DFT (r2SCAN) run on LiInSnSe4 (I-4) finished: r2SCAN gap without the coupling = 1.82 eV
r2SCAN+U+rVV10 run on FeMn2I6 (C2/m) finished: mean spins with what they induce (Mn) = 5 μB, mean spins with what they induce (Fe) = 4 μB
DFT (r2SCAN) run on Ga6PuPa (P-6m2) finished: states at Fermi level with spin-orbit coupling = 0.83 per eV per atom
r2SCAN shifted to the HSE06 gap run on Y6Sr2BaO12 (P-6) finished: onset of direct absorption at 1 per μm = 5.10 eV, calculated onset above band gap = 0.67 eV, onset of direct absorption at 10 per μm = 6.24 eV, direct absorption at 589 nm = 0.00 per μm, efficiency of an ideal solar cell 0.5 μm thick by direct absorption = 0.0 %